crystal  space group  case  theory  spin population summed over all Hf atoms [electrons]  spin population summed over all La atoms [electrons]  spin population summed over all O atoms [electrons]
monoclinic HfO2  P21/c  La on Hf's site next to a vacancy of O, charge 0, spin 1/2, on the O site with 3 Hf at a mean 2.08 Å, about C1 symmetry  DD-PBE0 on HSE06 geometries  0.49  0.20  0.31